BaMg2PAs (P4mm); r²SCAN; ΔE_f: -1.1 eV/atom
NaSbTe₂ (R3̄m, No. 166), under uniaxial strain of +3.6% in the [0001] direction; PBEsol; mean atomic volume: 31 Å3/atom
MgO₂Zn (Ima2, No. 46), under uniaxial strain of +2.25% in the [010] direction; rigid-ion Morse (force field); mean atomic volume: 12 Å3/atom
CrN₃NbTi (P3̄m1, No. 164); PBEsol; unit-cell parameter a: 3.009 Å; length of lattice vector c: 14.41 Å; ρ_calc: 6.903 g/cm³; average nearest-neighbour interatomic distance: 2.096 Å
Al₃As₂P (P3m1, No. 156), (0001) biaxial strain, ε = +1%; GFN1-xTB (tight binding); mean atomic volume: 22 Å3/atom
O₉Pb₃Ti₂Zr (Cmm2, No. 35); PBEsol; unit-cell parameter a: 5.583 Å; b-axis lattice constant: 16.75 Å; length of lattice vector c: 4.247 Å; ρ_calc: 7.967 g/cm³; average nearest-neighbour interatomic distance: 2.018 Å
Co2NiCu (Pmm2); PBEsol; net magnetic moment μ: 1.0 μB per atom
CrF₁₂IrK₆ (R3̄m, No. 166), pressurized to 8 GPa; LDA; net magnetic moment μ: 0.1 μB per atom